Computed values

vdW-DF2 gives MoCl<sub>5</sub> on clean Co(0001) (1.19 intact molecules per nm²) (remark: at best metastable, as a reacted form is lower in r2SCAN+rVV10) a shortest bond from adsorbate Mo to surface Co of 2.44 Å.